DFT results

crystal, symmetry, case, functional, remark, mass-weighted displacement ΔQ between the charge states (-1/-2) [amu^½ Å], largest displacement of an atom between the charge states (-1/-2) [Å]
monoclinic HfO2, P21/c, "C on O's site next to Sn on Hf's site, on the O site with 4 Hf neighbours at a mean 2.20 Å, net spin 1 μB at charge -1 and 0 μB at charge -2", HSE, one charge is never the lowest (negative U), 2.43, 0.10